DFT results

DFT-LDA gives InAl2Sb3 (Imm2) a calculated E_g of 0.6 eV.

PET-OMat-S (machine-learned potential) gives Y2Ni8SiGe (Immm) a bulk modulus B_0 of 147 GPa.

r2SCAN+D3(BJ) predicts that a neutral Ta vacancy (site 2 of 2) in PtSnTa2Se8 (P3m1) (36-atom supercell) has a mean density of states in a window of roughly ±0.4 eV centred on E_F of 0.313 states/eV per atom.

GGA-PBEsol predicts that the (100) GaAl4P2As3 surface (I-4m2) (4.0 Å thick) has a surface formation energy of 0.7 J/m².